Simulation summary

rhombohedral nickel carbide was studied in DFT-PBEsol, where its incompressibility equals 226 GPa.
Mn3Co4Ga (space group I4/mmm) was studied in DFT-r2SCAN, where its maximum on-site magnetic moment equals 3.12 μ_B, its μ0M equals 1.55 T and its magnitude of the spin polarization at the Fermi level equals 72 %.
hexagonal Ca3(BO3)As (space group P6_3/mmc) was studied in DFT-HSE06, where its theoretical bandgap energy equals 3.0 eV.
orthorhombic ordered RhSn0.5Si0.5 (space group Pmmn) was studied in DFT-r2SCAN, where its second-highest principal plasma energy divided by the highest equals 0.92, its total solar absorptance of a smooth, flat surface equals 45 %, its daylight transmittance at a film thickness of 10 nm equals 33 %, its negative of the ratio of the real to the imaginary part of the permittivity at 633 nm equals 0.08, its optical reflectivity at a wavelength of 633 nm equals 50 % and its difference in reflectivity between polarization directions at a wavelength of 633 nm equals 33 points.
Within perturbation theory (r²SCAN), rhombohedral ordered Ga0.5Al0.5As0.5P0.5 (space group R3m) (temperature: 600, bands: hse06, carriers: holes, doping: 19) is found to have an ε∞ (AMSET input) of 9.0.
Within DFT-r2SCAN, the tetragonal AgZn2BO4(110) surface (space group I-42m) is found to have a surface energy γ of 0.9 J m-2.
Within r²SCAN linear response, tetragonal FeNi4 (space group I4/m) (transition: Curie) is found to have a MFA Curie temperature from linear-response Jij of 1545 K, a θCW (linear response) of 1545 K, a linear-response magnon bandwidth W of 175 meV and a Dsw (linear response) of 504 meV Å².
Within DFT-r2SCAN, Sc5Ag4Si6 (space group Immm) is found to have a total magnetic moment per atom of 0.0 μB/atom.
rhombohedral KInO2 (space group R-3m) (gap: own, wavelength: 589, thickness: 500) was studied in r²SCAN with independent particles and r²SCANh's gap, where absorption reaches 1 per μm (remark: by direct transitions alone, 0.41 eV above the indirect gap), where its photon energy at which the absorption coefficient reaches 1 μm⁻¹ equals 4.09 eV.
Within OFR2, cubic Pd7Cu (space group Fm-3m) is found to have a total magnetic moment per atom of 0.0 μB/atom.
Within DFT-r2SCAN, orthorhombic YTi2O5 (space group Pmmn) is found to have a shear modulus μ of 51 GPa and a Young modulus of 134 GPa.
Within strained cells' stresses (r²SCAN), rhombohedral Ca3SnSe4 (space group R-3m) (temperature: 600, bands: hse06, carriers: electrons, doping: 19) is found to have a longitudinal elastic modulus (AMSET input) of 97 GPa.
Within HSE06+D3, rhombohedral K4BeAs2 (space group R-3m) is found to have a total magnetic moment per atom of 0.0 μB/atom.
orthorhombic Tl2DyCl5 (space group Pnma) was studied in r²SCAN+rVV10, where its ρ equals 5.77 g/cc and its energy relative to competing phases equals -43 meV/atom.
Sc4TiN5 (space group I4/mmm) was studied in DFT-r2SCAN, where its difference in reflectivity between polarization directions at a wavelength of 555 nm equals 2 points.
rhombohedral InGeTe3 (space group R-3) was studied in DFT-PBEsol (remark: without LO-TO splitting), where its ω_max(Γ) equals 274 cm⁻¹.
monoclinic Mg2HgTe3 (space group Cc) was studied in HSEsol, of the electrons alone, at long wavelengths, where its double refraction equals 0.027 and its index of refraction equals 2.530.
monoclinic BaMg3Hg2 (space group C2/m) was studied in DFT-r2SCAN, where its phonon contribution to the resistivity at T = 300 K along the best-conducting axis equals 29.08 μΩ-cm.
Within DFT-r2SCAN, CrB-type SrGe (space group Cmcm) is found to have a total magnetic moment per atom of 0.0 μB/atom.
orthorhombic Cs2NaNbSe4 (space group Fddd) was studied in r²SCAN+rVV10, where its cell volume per atom equals 37 Å³/atom.
orthorhombic CaY2Ge4O12 (space group Cmme) was studied in DD-r²SCANH with spin-orbit coupling, where its DD-r2SCANH minimum direct gap minus fundamental gap equals 0.00 eV.
hexagonal InAlSeS2 (space group P6_1) was studied in DFT-HSE06, where its E_form equals -0.9 eV/atom.
HgBiAs (space group R3m) was studied in DFT-r2SCAN, where its hyperbolic bandwidth equals 0.00 eV, its C* value in CIELAB colour space equals 6, its CIE L* equals 78, its a* equals -3, its b* (yellowness/blueness) equals -5 and its minimum principal-axis plasma energy ħω_p,min equals 2.25 eV.
trigonal Ni4V2O9 (space group P-3c1) was studied in Boltzmann equation in r²SCAN+U, where its proportion of κ_lat due to intermode phonon tunnelling at 300 K (Boltzmann transport, r²SCAN+U) equals 11.29 % and its mean relative phonon linewidth at 300 K (BTE, r2SCAN+U) equals 2.49 %.